Task: estimate the r2SCAN+D3(BJ) result for a 2D sheet of TaSnS4 (P2/m) (2 layers).
Answer: density of electronic states g(E) within roughly 0.2 eV on either side of the Fermi level 0.410 states/eV per atom

Task: estimate the DFT-PBEsol result for the fcc Ag (111) surface (12.0 Å film).
Answer: density of electronic states g(E) within roughly 0.2 eV on either side of the Fermi level 0.290 states/eV per atom

Q: What does DFT (LDA) give for a (100)-oriented film of ordered W0.5Mo0.5Si2 (about 8 Å thick ({001} on the underlying tetragonal axes), with As for the outermost Si)?
A: The density of electronic states g(E) within roughly 0.2 eV on either side of the Fermi level is 0.734 states/eV per atom.

Task: estimate the DFT (LDA) result for ScRuGe (P-62m).
Answer: density of electronic states g(E) within roughly 0.2 eV on either side of the Fermi level 0.306 states/eV per atom

Task: estimate the DFT (r2SCAN) result for AlCu (C2/m).
Answer: density of electronic states g(E) within roughly 0.2 eV on either side of the Fermi level 0.331 states/eV per atom

Q: What does DFT (r2SCAN) give for alpha-NaHg?
A: The density of electronic states g(E) within roughly 0.2 eV on either side of the Fermi level is 0.378 states/eV per atom.

Task: estimate the DFT-PBEsol result for the CoPt (11-20) surface (R-3m) (9.3 Å film).
Answer: density of electronic states g(E) within roughly 0.2 eV on either side of the Fermi level 1.185 states/eV per atom, spin polarization near the Fermi level -66.00 % and maximum site-projected spin moment 2.041 Bohr magnetons

Q: What does DFT (LDA) give for CoFe (P-6m2) (remark: doubtful)?
A: The density of electronic states g(E) within roughly 0.2 eV on either side of the Fermi level is 1.860 states/eV per atom and the average Fermi velocity is 2.438 10⁵ m/s.